Computed values

formula  space group  functional  result
Al3Cd3Sb3SO2  Cm  SevenNet-l3i5 (machine-learned potential)  formation energy from the elements -0.62 eV/atom
KNa2PS4  I-42m  PBEsol  computed bandgap 2.47 eV